{"formula": "SiF2 adsorbed on OH-terminated amorphous Al2O3 (7.2 OH nm⁻²)", "case": "coverage 0.90 × 10¹⁴ cm⁻², molecular state", "xc": "r2SCAN+rVV10", "remark": "not checked against measurements; one small patch, and a learned potential made the glass; the surface is metastable, as it has a lower form; a bond of the surface opens", "energy of adsorption, negative when adsorption is favorable [eV]": -1.85}
{"formula": "NMe3 adsorbed on bare Cu2O(111)", "case": "coverage 0.81 × 10¹⁴ cm⁻², molecular state", "xc": "rev-vdW-DF2//r2SCAN+rVV10", "energy of adsorption, negative when adsorption is favorable [eV]": -1.65}
{"formula": "SiCl4 adsorbed on amorphous HfO2 with 6.7 F per nm²", "case": "coverage 0.84 × 10¹⁴ cm⁻², molecular state", "xc": "r2SCAN+rVV10", "remark": "not checked against measurements; one small patch, and a learned potential made the glass; the surface is metastable, as it has a lower form; at best metastable, as a reacted form is lower in r2SCAN+rVV10", "energy of adsorption, negative when adsorption is favorable [eV]": -0.76}
{"formula": "TiI4 on α-cristobalite SiO2(101) with 4.9 single silanols per nm²", "case": "coverage 0.61 × 10¹⁴ cm⁻², molecular state", "xc": "rev-vdW-DF2//r2SCAN+rVV10", "remark": "the same calculation in r2SCAN+rVV10 missed its lab check", "energy of adsorption, negative when adsorption is favorable [eV]": -0.57}
{"formula": "CH4 adsorbed on Si(100)-(2×1), with one Cl on each dimer atom", "case": "coverage 0.85 per nm², intact", "xc": "ωB97M-V//r2SCAN+rVV10", "remark": "not checked against measurements", "energy of adsorption, negative when adsorption is favorable [eV]": -0.12}
{"formula": "EtCOOH adsorbed on β-Si3N4(0001) with 6.0 NH2 and 6.0 NH per nm²", "case": "coverage 0.67 × 10¹⁴ cm⁻², molecular state", "xc": "RPBE-D3//r2SCAN+rVV10", "remark": "not checked against measurements", "energy of adsorption, negative when adsorption is favorable [eV]": -0.75}
{"formula": "O2 on clean monoclinic ZrO2(-111)", "case": "coverage 0.75 × 10¹⁴ cm⁻², molecular state", "xc": "RPBE-D3//r2SCAN+rVV10", "remark": "not checked against measurements", "energy of adsorption, negative when adsorption is favorable [eV]": -0.09}
{"formula": "AlEt3 adsorbed on bare Si0.5Ge0.5(100), with buckled dimers (p(2×2))", "case": "coverage 0.82 × 10¹⁴ cm⁻², molecular state", "xc": "r2SCAN+rVV10", "remark": "this method missed its lab check; one random arrangement of the alloy; counts from the monomer, though the vapour can be largely dimers; at best metastable, as a reacted form is lower in r2SCAN+rVV10", "energy of adsorption, negative when adsorption is favorable [eV]": -1.38}